CsCl-type PdCu, Mg on the Pd site (Mg<sub>Pd</sub>), site fraction 1/16 by r²SCAN → a-axis length 2.983 Å, mean dopant-site bond length (CN = 8) 2.619 Å, ΔV<sub>atom</sub>/V<sub>atom</sub> 0.342 %
MgAu6 [P4/mmm] by vdW-DF-cx → density of states N(E) averaged over approximately E<sub>F</sub> ± 0.4 eV 0.273 states/eV per atom
RuRh2Pt [I-4m2], (100) surface, 5.7 Å film by HSE03 → work function Φ 5.1 eV
Sc<sub>3</sub>Cu<sub>4</sub>Si<sub>2</sub> [P-62m, #189] by HSE (remark: doubtful: it includes the strain energy of another functional's geometry) → ΔE<sub>f</sub> -0.6 eV/atom